Simulation summary

Ag at the Si position (Ag<sub>Si</sub>) in low quartz (silica) (charge 0, spin 1/2, about C2 symmetry, nucleus: O with 2 Si at 1.61 Å, 2.57 Å from the atom with the most spin, mean of 2 alike) was studied in DFT-HSE06 (remark: HSE06, which gave the structure, may spread the hole too far), where its principal ¹⁷O hyperfine value (smallest in size) equals -6.16 MHz, its principal ¹⁷O hyperfine value (middle in size) equals -6.31 MHz, its principal ¹⁷O hyperfine value (largest in size) equals -16.9 MHz and its core-polarization part of the isotropic ¹⁷O hyperfine coupling equals 2.64 MHz.